First-principles data

hydroxylated m-ZrO2(-111) surface (4.5 bridging OH/nm²), reaction [C6H6N]* + Ru(tmm)(CO)3 → [C6H6N]Ru(tmm)(CO)2* + CO (Ru(tmm)(CO)3 = tricarbonyl(trimethylenemethane)ruthenium) at a full inhibitor layer of aniline (bound by aniline + OH* → C6H6N* + H2O; 2.3 per nm²), at a gas pressure of 10 Pa, in a 1.33 nm² simulation cell
functional: transition-state theory on optB88-vdW//r2SCAN+rVV10
remark: not checked against measurements; an unconfirmed saddle; with estimated vibrations
k_B T² d ln k/dT for the reaction from the adsorbed state at 250 °C: 1.97 eV
log k (base 10, k in s⁻¹) for the surface reaction from the adsorbed state at 250 °C: -5.9
decadic logarithm of the reverse reaction rate constant, k in s⁻¹, at 250 °C: 9.5
log10 of the reactive uptake coefficient at 250 °C: -14.1

the aqueous cleavage of the Si-N bond of SiH-NH at a corner of the cage Si4(NH)6, whose other corners bear H (a cluster model of silicon nitride) by water (helped by H3PO4), 3 further explicit waters, etchant at 1 mol/L, associative path
functional: PBE0-D3(BJ)/SMD//B3LYP-D4
remark: this method missed its lab check; in ωB97M-V/SMD it lies below a neighboring minimum, so is no barrier from that side
ΔG‡ of the second TS (Si–N scission with H transfer, 25 °C) measured from the separated reactants: -24.3 kJ/mol

V_O containing one H in a-InGaZnO4
functional: HSE06 (relaxed in HSE06)
remark: a learned potential made the glass; not checked against measurements; in r2SCAN it would probably ionise first at some sites
inter-site standard deviation of the lowest single-step barrier, metal-bound H to hydroxyl, charge +1: 0.27 eV
standard deviation of the minimum single-jump activation energy across sites (H hopping among metals, charge +1): 0.64 eV

Se–Lu pair (neutral atoms, isolated), state: lowest found, energy reference: free atoms
functional: scalar-relativistic ωB97M-V
remark: not checked against measurements
energy relative to the separated atoms at R = 0.8 Å: 491.3 eV
energy relative to the separated atoms at R = 0.9 Å: 302.9 eV
energy relative to the separated atoms at R = 1 Å: 190.8 eV
energy relative to the separated atoms at R = 1.1 Å: 121.7 eV
energy relative to the separated atoms at R = 1.2 Å: 78.35 eV
energy relative to the separated atoms at R = 1.3 Å: 51.23 eV

C (Fd-3m), interstitial Na
functional: r2SCAN with HSE06 band edges
remark: the carriers may be the host's own; a lower state may be missing; the host's gap may be too narrow
(0/+1) CTL above the VBM: 3.81 eV
(0/+1) CTL below the CBM: 1.49 eV

bixbyite indium sesquioxide, Cu on the In site, In site with S6 symmetry, charge state +2
functional: GGA-PBEsol
remark: sensitive to a small gap between the defect's levels
longitudinal force constant Φ_L(Cu–O) for the 6 O atoms nearest to Cu: 4.1 eV/Å²

β-Si3N4 (0001) facet functionalized with NH2 at 6.0/nm² and NH at 6.0/nm², intact adsorbed acetic acid, adsorbed at an areal density of 0.67/nm²
functional: r2SCAN on r2SCAN+rVV10 geometries
adsorbate-induced vacuum level shift relative to the adsorbate-free surface: 0.38 eV

InP (F-43m), Si on P's site at the antiphase boundary on (110), after sliding sideways from the ideal structure, charge -1
functional: HSE06 on r2SCAN geometries
remark: not checked against measurements; the reference site may not be converged
E_seg at the site nearest the fault plane, negative for binding: -0.533 eV

bare Ir(111), C atom (bonded to 2 H, O and C) of intact adsorbed EtOH, coverage 0.98 per nm²
functional: PBEsol ΔSCF on r2SCAN+rVV10 geometries
remark: not checked against measurements
core-level C 1s binding-energy shift (relative to C bonded to 2 H, O and C in gaseous EtOH, after adding the adsorbate-free surface's work function): -0.81 eV

gaseous TaI5, name: tantalum pentaiodide
functional: ωB97M-V without VV10//ωB97X-D3(BJ)
total dipole moment: 0.02 D

YAG (Y3Al5O12) (Ia-3d), interstitial N
functional: G₀W₀@r2SCAN + r2SCAN relaxation energies
remark: a lower state may be missing; an unsure finite-size correction; the host's gap may be too narrow; not converged with the cell's size; not checked against measurements
(+2/+3) CTL above the VBM: 1.64 eV

pristine W(100), one impact of a neutral 15 eV He atom, incident along the normal, on a line that passes 1.45 Å from W at the top and 1.35 Å from W 1.5 Å below the top, slab at 0 K, at the moment of the greatest force on the projectile
functional: r2SCAN+rVV10 on r2SCAN geometries
remark: not checked against measurements; one trajectory, not a mean
P.E. w.r.t. the resting slab and a non-interacting projectile: 12.78 eV